Computed values

DFT-r2SCAN run on Cu2CdGaO4 (copper cadmium gallium oxide) (I-42m) finished: V/N = 11.3 Å^3/atom
r2SCAN+rVV10 run on K5Na13Ba9O18 (potassium sodium barium oxide) (P31m) finished: V/N = 17.9 Å^3/atom
r2SCANh run on TlCuMg23Cd7S32 (Cm) finished: V/N = 23.2 Å^3/atom
DFT-r2SCAN run on Zr3Ru2OsB3 (zirconium ruthenium osmium boride) (P2/m) finished: V/N = 13.3 Å^3/atom